Computed values

Compound  Space group  Method  Remark  Density ρ [g cm⁻³]
V₄Mn₅Al  P4/mmm  r2SCAN  -  6.18
LaYIr₂Ga₄  Amm2  r2SCAN  elastically unstable  9.56
Ba₂Ag₃In₄Ga  P-4m2  r2SCAN  -  6.99
Ag7InF12  R-3  r2SCAN  -  6.04
Rb₃PaS₈  I-42m  r2SCAN+rVV10  -  3.54
Sn₂SbO₆  P4₂/mnm  r2SCAN  -  6.67
K₂Pt(NO₂)₃Cl₃  P2₁/m  r2SCAN  -  3.20
TaNi₁₄Al  P4/mmm  r2SCAN  -  9.69
BaCu₂CrS₄  I222  r2SCAN  -  4.09
CuTiF₆ (copper(II) hexafluorotitanate)  I4/mmm  r2SCAN  -  3.21
Rh₂TeO₆  P4₂/mnm  r2SCAN  -  7.27
Ca₈InN₄  I4/m  r2SCAN  -  2.92
K₂RhF₆ (potassium hexafluororhodate(IV))  P-3m1  r2SCAN  elastically unstable  3.76
CuMnO₂F₂  Cmmm  r2SCAN+U+rVV10  -  4.69
YAsOSe₂  P4/nmm  r2SCAN+rVV10  -  5.51
C24H28LiN8PrS4  I-4  r2SCAN+rVV10  -  1.62